DFT results

HSE06-D3(BJ)//r²SCAN+rVV10 with a CCSD(T) cluster correction predicts that the etch step (*Si)SiF3 + HF(g) + H2O(g) → *SiH + H2O(g) + SiF4(g) (HF breaking the last Si-Si back bond, with H2O as the proton's relay; once the site has reacted with 2 HF) on Si(111) with one H bonded to every outermost Si atom (1.15 nm² slab cell) (remark: r2SCAN+rVV10 missed its lab check on barriers; a lower path may exist) has an activation barrier (from the adsorbed state) of 1.31 eV, a transition-state energy (relative to the separated reactants) of 0.63 eV, a reverse barrier (from the adsorbed products) of 2.11 eV and an overall barrier (largest rise from any state to a later one, desorption included) of 1.39 eV.